amorphous In-Zn oxide (In:Zn = 2:1), In atom (bonded to 5 O; 3.74 Å from the defect) at an O vacancy holding one H (charge +1; as H on metal; the missing O was bonded to 4 In; nearest metals In at 1.9 Å, In at 2.4 Å, In at 2.4 Å, In at 2.8 Å and Zn at 3.5 Å) / r²SCAN (remark: such values missed their lab check, which had only other elements; a learned potential made the glass) / nuclear quadrupole interaction constant C_Q(¹¹⁵In) 307 MHz / electric field gradient asymmetry parameter 0.39
a-In2O3, In atom (with a share of the trapped electrons; neighbours O at 2.15, 2.15, 2.18, 2.21 and 2.45 Å; nearest metal In at 2.86 Å; 2.67 Å from the defect) at interstitial H (charge -1; as a hydroxyl; nearest metals In at 2.4 Å, In at 2.5 Å, In at 2.7 Å, In at 2.9 Å and In at 2.9 Å) / HSE06 on r2SCAN geometries (remark: such values missed their lab check, which had only other elements; a learned potential made the glass; it may ionize in a larger cell; metals trap two of the electrons, and in HSE06 such forms are almost never as stable as charge +1; includes a lasting rearrangement of the glass) / nuclear quadrupole interaction constant C_Q(¹¹⁵In) 233 MHz / electric field gradient asymmetry parameter 0.16
amorphous In-Ga-Zn-O (In:Ga:Zn = 4:1:1), In atom (bonded to 6 O; 3.87 Å from the defect) at an O vacancy holding one H (charge -1; as H on metal; the missing O was bonded to 4 In; nearest metals In at 1.8 Å, In at 2.1 Å, In at 2.5 Å, In at 2.5 Å and Ga at 3.4 Å) / r²SCAN (remark: such values missed their lab check, which had only other elements; a learned potential made the glass; it may ionize in a larger cell; metals trap two of the electrons, and in HSE06 such forms are almost never as stable as charge +1) / nuclear quadrupole interaction constant C_Q(¹¹⁵In) -120 MHz / electric field gradient asymmetry parameter 0.49
amorphous In-Ga-Zn-O (In:Ga:Zn = 1:3:2), In atom (bonded to 5 O; 2.68 Å from the defect) at an O vacancy (charge +2; the missing O was bonded to 1 In, 1 Ga and 2 Zn; nearest metals Ga at 2.0 Å, Zn at 2.1 Å, Zn at 2.5 Å, In at 2.7 Å and Ga at 3.5 Å) / HSE06 on r2SCAN geometries (remark: such values missed their lab check, which had only other elements; a learned potential made the glass; includes a lasting rearrangement of the glass) / nuclear quadrupole interaction constant C_Q(¹¹⁵In) -363 MHz
amorphous In-Ga-Zn-O (In:Ga:Zn = 2:3:1), In atom (bonded to 5 O at 2.08 to 2.18 Å), pristine structure from quench run 7 / r2SCAN with semicore states (remark: such values missed their lab check, which had only other elements; a learned potential made the glass) / nuclear quadrupole interaction constant C_Q(¹¹⁵In) 268 MHz
amorphous In-Ga-Zn-O (In:Ga:Zn = 10:1:1), In atom (bonded to 5 O at 2.02 to 2.24 Å), pristine structure from quench run 7 / LAK on r2SCAN geometries (remark: such values missed their lab check, which had only other elements; a learned potential made the glass) / nuclear quadrupole interaction constant C_Q(¹¹⁵In) -221 MHz
non-crystalline In-Zn oxide of metal composition In:Zn = 1:5, In atom (bonded to 4 O at 1.98 to 2.14 Å), pristine structure from quench run 5 / r2SCAN with semicore states (remark: such values missed their lab check, which had only other elements; a learned potential made the glass; the sign means little, as η is near 1) / nuclear quadrupole interaction constant C_Q(¹¹⁵In) -315 MHz
non-crystalline In-Ga oxide of metal composition In:Ga = 3:1, In atom (bonded to 5 O; to 6 O without the defect; 2.50 Å from the defect) at an O vacancy (charge 0; the missing O was bonded to 2 In and 2 Ga; nearest metals Ga at 1.7 Å, In at 2.3 Å, Ga at 2.4 Å, In at 2.5 Å and Ga at 3.5 Å) / LAK on r2SCAN geometries (remark: such values missed their lab check, which had only other elements; a learned potential made the glass; the structure isn't a minimum in HSE06; it may ionize in a larger cell) / nuclear quadrupole interaction constant C_Q(¹¹⁵In) -248 MHz